Simulation summary

## monoclinic Ag1 Br6 K2 Tl3 (space group C2/m)
r2SCAN+rVV10 results
formation energy from the elements: -1.18 eV atom⁻¹

## Na3AlS3 (space group P21/c)
r2SCAN results
elastic constant C44: 13.4 GPa
elastic constant C55: 15.9 GPa
elastic constant C66: 9.3 GPa
elastic constant C15: -1.2 GPa
elastic constant C25: 7.9 GPa
elastic constant C35: 0.2 GPa

## rhombohedral Au8 Ca3 Pd1 (space group R3m)
r2SCAN results
DOS(E_F) (with SOC): 0.39 per eV per atom

## tetragonal Ca1 Ir2 La2 (space group P4/mbm)
r2SCAN results
DOS at E_F: 0.36 per eV per atom